Task: estimate the r2SCAN result for the (100) surface of Ca2Pt in Pnma.
Answer: surface energy 0.7 J/m2

Q: What does r2SCAN+rVV10 give for a (001)-oriented surface of orthorhombic KLa₃Ga₄ in Pmmn, #59?
A: The surface energy is 0.1 J/m2.

Q: What does PBEsol give for a (101̄2)-oriented surface of hexagonal Zr₃Ta₂Zn₃C in P6₃/mcm, #193?
A: The surface energy is 2.2 J/m2.

Task: estimate the r2SCAN result for a (0001)-oriented surface of hexagonal Ta₃₆SnSi₁₇C₁₈ in P6̄m2, #187.
Answer: surface energy 2.6 J/m2

Task: estimate the r2SCAN result for a (101)-oriented surface of tetragonal sodium tetrathiotantalate in P4̄2₁c, #114.
Answer: surface energy 0.2 J/m2

Q: What does r2SCAN+rVV10 give for the (100) surface of Cs4ZnSe3 in Pnma?
A: The surface energy is 0.2 J/m2.

Task: estimate the r2SCAN+rVV10 result for the (10-1) surface of La3Sb3N in C2/m.
Answer: surface energy 0.7 J/m2

Task: estimate the r2SCAN result for the (110) surface of Ni2IrGa3 in Cmmm (no spin).
Answer: surface energy 1.6 J/m2

Task: estimate the r2SCAN+U result for a (100)-oriented surface of monoclinic La₁₇GdCu₆O₃₆ in C2/m, #12 (remark: may be polar).
Answer: surface energy 1.3 J/m2

Q: What does r2SCAN give for a (110)-oriented surface of α-bismuth orthoarsenate?
A: The surface energy is 0.4 J/m2.

Q: What does r2SCAN give for a (101̄1)-oriented surface of rhombohedral SrPb₂V₂O₈ in R3̄m, #166 (remark: perhaps lowered by a distortion)?
A: The surface energy is 0.5 J/m2.

Q: What does r2SCAN+rVV10 give for a (230)-oriented surface of monoclinic Ag₂CdSnSe₄ in Pc, #7?
A: The surface energy is 0.4 J/m2.

Q: What does r2SCAN give for a (111)-oriented surface of cubic HfCo₅ in F4̄3m, #216?
A: The surface energy is 2.5 J/m2.

Q: What does r2SCAN+rVV10 give for a (100)-oriented surface of cubic La₃NBr₃ in I4₁32, #214?
A: The surface energy is 0.5 J/m2.

Q: What does r2SCAN+rVV10 give for a (011̄1)-oriented surface of trigonal Sr₆Mg₂Sb₂Te₅ in P3̄m1, #164?
A: The surface energy is 0.6 J/m2.

Q: What does r2SCAN give for the (010) surface of MgS in Cm?
A: The surface energy is 0.5 J/m2.

Q: What does r2SCAN give for a (201)-oriented surface of monoclinic Sc₂Rh₃Ga₉ in C2/c, #15?
A: The surface energy is 1.5 J/m2.

Q: What does r2SCAN give for a (111)-oriented surface of gamma′-trinickel aluminide?
A: The surface energy is 2.1 J/m2.

Q: What does r2SCAN give for the (102) surface of LiBe2BO4 in I-42m?
A: The surface energy is 1.3 J/m2.

Task: estimate the r2SCAN result for a (212)-oriented surface of triclinic Hf₄Zr₃SbO₁₆ in P1, #1.
Answer: surface energy 1.2 J/m2

Q: What does r2SCAN+rVV10 give for a (114)-oriented surface of tetragonal Pt₂CuAl in I4/mmm, #139?
A: The surface energy is 2.3 J/m2.

Q: What does r2SCAN give for the (20-1) surface of Fe3Al8 in C2/c?
A: The surface energy is 1.7 J/m2.

Q: What does r2SCAN give for the (20-1) surface of PbGe12Si11O48 in C2 (remark: perhaps lowered by a distortion)?
A: The surface energy is 1.1 J/m2.

Task: estimate the r2SCAN result for the (110) surface of Sc2TiN3 in P4/nmm.
Answer: surface energy 1.3 J/m2